DFT results

When AgO (space group P42/mmc) is calculated with r²SCAN, the elastic stiffness constant C13 is 116.5 GPa, the elastic stiffness constant C33 is 226.4 GPa, the elastic stiffness constant C44 is 2.93 GPa, the isotropic Poisson ratio (VRH) is 0.466, the longitudinal sound velocity vl (polycrystalline) is 4.298 km/s and the polycrystalline shear wave velocity is 1.081 km/s.
When ordered Ta0.5Nb0.5PO5 (space group Pm) is calculated with r²SCAN, the hole effective mass (harmonic mean over directions) is 2.605 m0.